Computed values

CsKAcBiTe4 [P2/m] | DFT-LDA (remark: doubtful: it includes the strain energy of another functional's geometry) | mixing energy relative to K$_{2}$AcBiTe$_{4}$ and Cs$_{2}$AcBiTe$_{4}$ in the P2/m structure 26.37 meV atom⁻¹